DFT results

compound  symmetry  case  observed  functional  result
wurtzite AlN  P6_3mc  temperature: 300  thermal conductivity = 180 W/(m K) (ceramic, sintered)  HSE06  lattice thermal conductivity along c at 300 K by the Boltzmann equation in HSE06 312.17 W/(m K)
K8Ni3H12Br2  Pm-3m  -  -  r2SCAN  volume 19.3 Å³ per atom